Simulation summary

Compound  Case  Theory  Remark  Result
4H-SiC  B–Ga complex (B_C–Ga_Si), 4H polytype, charge 0, on the C site with 4 Si at 1.89 Å and the Si site with 4 C at 1.89 to 1.90 Å, atom: Si with 3 C at 1.87 to 1.91 Å and 1 B at 1.92 Å, 1.9 Å from the defect  HSE06 ΔSCF on r²SCAN geometries  such values missed their lab check; the frozen core may make Si's shifts 10 to 20% too large  core-level Si 2p binding-energy shift (relative to the same site in the perfect crystal) -0.53 eV; core-level Si 2p binding-energy shift (relative to the mean over Si's sites in the perfect crystal) -0.55 eV
HfO₂ (monoclinic, (001) orientation) on SiO₂ (amorphous)  Si atom (bonded to 3 O at 1.61 to 1.67 Å and 1 Si at 2.38 Å; 1.4 Å from the defect's centre; 0.9 Å into the amorphous SiO2 from the interface) at an O vacancy (charge 0; 1.9 Å into the amorphous SiO2 from the interface) in a stack  HSE06 ΔSCF  atoms' shifts narrowly missed their lab check; one small model of the interface; the frozen core made Si's shifts 12% too large in test molecules  core-level Si 2p binding-energy shift (relative to the mean line inside the amorphous SiO2 without the defect) -1.36 eV
SiO₂-covered 4H-SiC(11̄00)  Si atom (bonded to 4 O at 1.58 to 1.84 Å; 3.2 Å from the defect's centre; 5.9 Å into the amorphous SiO2 from the other interface) at an O vacancy (charge +2; 4.6 Å into the amorphous SiO2 from the interface) in a stack  HSE06 ΔSCF  atoms' shifts narrowly missed their lab check; one small model of the interface; atoms move off their sites; the frozen core made Si's shifts 12% too large in test molecules; includes this model's interface dipole; not converged with the cell's size  core-level Si 2p binding-energy shift (relative to the mean line inside the 4H-SiC without the defect) 4.80 eV
fully strained Si₀.₅Ge₀.₅ epilayer on (001)-oriented silicon  Si atom (bonded to 3 Si at 2.35 to 2.42 Å; 3.5 Å from the defect's centre; 3.4 Å into the Si from the interface) at a Si vacancy (charge -2; 3.4 Å into the Si from the interface) in a stack  HSE06 ΔSCF  atoms' shifts narrowly missed their lab check; one small model of the interface; the frozen core made Si's shifts 12% too large in test molecules; includes this model's interface dipole  core-level Si 2p binding-energy shift (relative to the mean line inside the Si0.5Ge0.5 without the defect) -0.91 eV
Si₄O₅N₂/Si(001) stack  Si atom (bonded to 4 Si at 2.31 to 2.35 Å; 2.8 Å from the defect's centre; 5.1 Å into the Si from the interface) at interstitial H (charge +1; 5.4 Å into the Si from the interface) in a stack  HSE06 ΔSCF  atoms' shifts narrowly missed their lab check; one small model of the interface; the frozen core made Si's shifts 12% too large in test molecules  core-level Si 2p binding-energy shift (relative to the same atom without the defect) 0.43 eV
compressively strained SiO₂/Si(001) (1.5% biaxial)  Si atom (bonded to 3 O at 1.62 to 1.64 Å and 1 Si at 2.39 Å; 1.5 Å from the defect's centre; 1.3 Å into the amorphous SiO2 from the interface) at an O vacancy (charge 0; 2.7 Å into the amorphous SiO2 from the interface) in a stack  HSE06 ΔSCF  atoms' shifts narrowly missed their lab check; one small model of the interface; the frozen core made Si's shifts 12% too large in test molecules  core-level Si 2p binding-energy shift (relative to the same atom without the defect) -0.62 eV
HfO₂/Si(001) stack  Si atom (bonded to 1 O at 1.67 Å and 2 Si at 2.38 Å; 2.1 Å from the defect's centre; 1.9 Å into the Si from the interface) at a Si vacancy (charge 0; 0.4 Å into the Si from the interface) in a stack  PBEsol ΔSCF on HSE06 geometries  atoms' shifts narrowly missed their lab check; one small model of the interface; the frozen core made Si's shifts 12% too large in test molecules  core-level Si 2p binding-energy shift (relative to the same atom without the defect) 1.09 eV; initial-state part of the Si 2p shift (relative to the same atom without the defect) 1.15 eV; final-state (screening) part of the Si 2p shift (relative to the same atom without the defect) -0.06 eV
a-SiO₂ on a-InGaZnO₄ (model 2)  Si atom (bonded to 4 O at 1.60 to 1.64 Å; 2.8 Å from the defect's centre; 3.6 Å into the amorphous SiO2 from the interface) at an O vacancy (charge 0; 2.9 Å into the amorphous SiO2 from the interface) in a stack  PBEsol ΔSCF on HSE06 geometries  atoms' shifts narrowly missed their lab check; one small model of the interface; includes a wider rearrangement of the stack; atoms move off their sites; the carrier is trapped on other atoms nearby; the frozen core made Si's shifts 12% too large in test molecules  core-level Si 2p binding-energy shift (relative to the mean line inside the amorphous SiO2 without the defect) 0.25 eV; initial-state part of the Si 2p shift (relative to the mean line inside the amorphous SiO2 without the defect) 0.43 eV; final-state (screening) part of the Si 2p shift (relative to the mean line inside the amorphous SiO2 without the defect) -0.18 eV